- La6Sn3O2 in I4/mmm: r2SCAN, harmonic r2SCAN wavenumber of the lowest Γ-point optical phonon (negative when imaginary) 42 cm⁻¹, r2SCAN maximum zone-center phonon frequency without the nonanalytic correction 289 cm⁻¹, r2SCAN minimum phonon frequency ω_min over cell-doubling modes (< 0 if imaginary) 23 cm⁻¹, most negative vibrational frequency with the r2SCAN meta-GGA (0 if all frequencies are real) 0 cm⁻¹, ω_max (r2SCAN) 318 cm⁻¹, r²SCAN mean phonon frequency 130 cm⁻¹
- Cu17Sn2 in R-3m: r2SCAN+rVV10, harmonic r2SCAN wavenumber of the lowest Γ-point optical phonon (negative when imaginary) 20 cm⁻¹, r2SCAN maximum zone-center phonon frequency without the nonanalytic correction 331 cm⁻¹, r2SCAN minimum phonon frequency ω_min over cell-doubling modes (< 0 if imaginary) -16 cm⁻¹, most negative vibrational frequency with the r2SCAN meta-GGA (0 if all frequencies are real) -16 cm⁻¹, ω_max (r2SCAN) 341 cm⁻¹
- CdBe2Se3 in Fdd2: r2SCAN, harmonic r2SCAN wavenumber of the lowest Γ-point optical phonon (negative when imaginary) 52 cm⁻¹, r2SCAN maximum zone-center phonon frequency without the nonanalytic correction 531 cm⁻¹, r2SCAN minimum phonon frequency ω_min over cell-doubling modes (< 0 if imaginary) 31 cm⁻¹, most negative vibrational frequency with the r2SCAN meta-GGA (0 if all frequencies are real) 0 cm⁻¹, ω_max (r2SCAN) 536 cm⁻¹, r²SCAN mean phonon frequency 243 cm⁻¹
- Ca2Pt4AlSi3 in P-4m2: r2SCAN, harmonic r2SCAN wavenumber of the lowest Γ-point optical phonon (negative when imaginary) 60 cm⁻¹, r2SCAN maximum zone-center phonon frequency without the nonanalytic correction 365 cm⁻¹, r2SCAN minimum phonon frequency ω_min over cell-doubling modes (< 0 if imaginary) 37 cm⁻¹, most negative vibrational frequency with the r2SCAN meta-GGA (0 if all frequencies are real) -27 cm⁻¹, ω_max (r2SCAN) 365 cm⁻¹
- Ag3AsS4 in I-42m: r2SCAN, harmonic r2SCAN wavenumber of the lowest Γ-point optical phonon (negative when imaginary) -7 cm⁻¹, r2SCAN maximum zone-center phonon frequency without the nonanalytic correction 361 cm⁻¹, r2SCAN minimum phonon frequency ω_min over cell-doubling modes (< 0 if imaginary) 17 cm⁻¹, ω_max (r2SCAN) 386 cm⁻¹
- rhombohedral K2Sn2O3: r2SCAN, harmonic r2SCAN wavenumber of the lowest Γ-point optical phonon (negative when imaginary) -47 cm⁻¹, r2SCAN maximum zone-center phonon frequency without the nonanalytic correction 720 cm⁻¹, r2SCAN minimum phonon frequency ω_min over cell-doubling modes (< 0 if imaginary) -48 cm⁻¹, most negative vibrational frequency with the r2SCAN meta-GGA (0 if all frequencies are real) -48 cm⁻¹, ω_max (r2SCAN) 756 cm⁻¹
- In2Ti2O7 in Fd-3m: r2SCAN, harmonic r2SCAN wavenumber of the lowest Γ-point optical phonon (negative when imaginary) -101 cm⁻¹, r2SCAN maximum zone-center phonon frequency without the nonanalytic correction 809 cm⁻¹, r2SCAN minimum phonon frequency ω_min over cell-doubling modes (< 0 if imaginary) -152 cm⁻¹, most negative vibrational frequency with the r2SCAN meta-GGA (0 if all frequencies are real) -152 cm⁻¹, ω_max (r2SCAN) 837 cm⁻¹
- Ga2Si2O7 in C2/c: r2SCAN, harmonic r2SCAN wavenumber of the lowest Γ-point optical phonon (negative when imaginary) 123 cm⁻¹, r2SCAN maximum zone-center phonon frequency without the nonanalytic correction 1121 cm⁻¹, r2SCAN minimum phonon frequency ω_min over cell-doubling modes (< 0 if imaginary) 78 cm⁻¹, most negative vibrational frequency with the r2SCAN meta-GGA (0 if all frequencies are real) 0 cm⁻¹, ω_max (r2SCAN) 1168 cm⁻¹, r²SCAN mean phonon frequency 488 cm⁻¹
- Zr3AlC2 MAX phase: r2SCAN, harmonic r2SCAN wavenumber of the lowest Γ-point optical phonon (negative when imaginary) 55 cm⁻¹, r2SCAN maximum zone-center phonon frequency without the nonanalytic correction 595 cm⁻¹, r2SCAN minimum phonon frequency ω_min over cell-doubling modes (< 0 if imaginary) 35 cm⁻¹, most negative vibrational frequency with the r2SCAN meta-GGA (0 if all frequencies are real) 0 cm⁻¹, ω_max (r2SCAN) 627 cm⁻¹, r²SCAN mean phonon frequency 313 cm⁻¹
- DyCu4Ga8 in I4/mmm: r2SCAN, harmonic r2SCAN wavenumber of the lowest Γ-point optical phonon (negative when imaginary) 56 cm⁻¹, r2SCAN maximum zone-center phonon frequency without the nonanalytic correction 239 cm⁻¹, r2SCAN minimum phonon frequency ω_min over cell-doubling modes (< 0 if imaginary) 44 cm⁻¹, most negative vibrational frequency with the r2SCAN meta-GGA (0 if all frequencies are real) 0 cm⁻¹, ω_max (r2SCAN) 259 cm⁻¹, r²SCAN mean phonon frequency 131 cm⁻¹
- anti-ThCr2Si2-type Gd2BiO2: r2SCAN, harmonic r2SCAN wavenumber of the lowest Γ-point optical phonon (negative when imaginary) 55 cm⁻¹, r2SCAN maximum zone-center phonon frequency without the nonanalytic correction 510 cm⁻¹, r2SCAN minimum phonon frequency ω_min over cell-doubling modes (< 0 if imaginary) 32 cm⁻¹, most negative vibrational frequency with the r2SCAN meta-GGA (0 if all frequencies are real) 0 cm⁻¹, ω_max (r2SCAN) 583 cm⁻¹, r²SCAN mean phonon frequency 232 cm⁻¹
- ZrOTe in P4/nmm: r2SCAN+rVV10, harmonic r2SCAN wavenumber of the lowest Γ-point optical phonon (negative when imaginary) 74 cm⁻¹, r2SCAN maximum zone-center phonon frequency without the nonanalytic correction 552 cm⁻¹, r2SCAN minimum phonon frequency ω_min over cell-doubling modes (< 0 if imaginary) 21 cm⁻¹, most negative vibrational frequency with the r2SCAN meta-GGA (0 if all frequencies are real) 0 cm⁻¹, ω_max (r2SCAN) 605 cm⁻¹, r²SCAN mean phonon frequency 245 cm⁻¹
- La3GaN in Pm-3m: r2SCAN, harmonic r2SCAN wavenumber of the lowest Γ-point optical phonon (negative when imaginary) 69 cm⁻¹, r2SCAN maximum zone-center phonon frequency without the nonanalytic correction 314 cm⁻¹, r2SCAN minimum phonon frequency ω_min over cell-doubling modes (< 0 if imaginary) -18 cm⁻¹, most negative vibrational frequency with the r2SCAN meta-GGA (0 if all frequencies are real) -18 cm⁻¹, ω_max (r2SCAN) 380 cm⁻¹
- Zr5Ge2Bi2 in Cmce: r2SCAN, harmonic r2SCAN wavenumber of the lowest Γ-point optical phonon (negative when imaginary) 46 cm⁻¹, r2SCAN maximum zone-center phonon frequency without the nonanalytic correction 233 cm⁻¹, r2SCAN minimum phonon frequency ω_min over cell-doubling modes (< 0 if imaginary) 19 cm⁻¹, most negative vibrational frequency with the r2SCAN meta-GGA (0 if all frequencies are real) 0 cm⁻¹, ω_max (r2SCAN) 236 cm⁻¹, r²SCAN mean phonon frequency 148 cm⁻¹
- AcBiO3 in P2_1/c: r2SCAN+rVV10, harmonic r2SCAN wavenumber of the lowest Γ-point optical phonon (negative when imaginary) -29 cm⁻¹, r2SCAN maximum zone-center phonon frequency without the nonanalytic correction 588 cm⁻¹, r2SCAN minimum phonon frequency ω_min over cell-doubling modes (< 0 if imaginary) -67 cm⁻¹, most negative vibrational frequency with the r2SCAN meta-GGA (0 if all frequencies are real) -67 cm⁻¹, ω_max (r2SCAN) 599 cm⁻¹
- pyrochlore lanthanum zirconium oxide: r2SCAN, harmonic r2SCAN wavenumber of the lowest Γ-point optical phonon (negative when imaginary) 54 cm⁻¹, r2SCAN maximum zone-center phonon frequency without the nonanalytic correction 737 cm⁻¹, r2SCAN minimum phonon frequency ω_min over cell-doubling modes (< 0 if imaginary) 55 cm⁻¹, most negative vibrational frequency with the r2SCAN meta-GGA (0 if all frequencies are real) 0 cm⁻¹, ω_max (r2SCAN) 747 cm⁻¹, r²SCAN mean phonon frequency 310 cm⁻¹